Calculated properties

formula  space group  case  theory  remark  result
Pd3Nb2Te8  Pbam  -  r2SCAN+rVV10  doubtful: the gap is so narrow that the bands may be inverted  effective mass of electrons 0.40 m_0
TiPt2NiSi4  Pm  -2% uniaxial strain along [010]  DFT (PBE)  -  mean density of states in a window of roughly ±0.2 eV centred on E$_{F}$ 0.583 states/eV per atom; strain energy per atom 1.853 meV per atom; tension-positive uniaxial stress -1.861 GPa
NiAs-type NiTe  P6$_{3}$/mmc  -  DFT (PBEsol)  -  Fermi-surface average of v$_{F}$ 4.992 10⁵ m/s
TiGeO$_{4}$  P2$_{1}$/c  same cell size and shape as SnGeO$_{4}$  HSEsol  -  theoretical E$_{g}$ (direct) 2.822 eV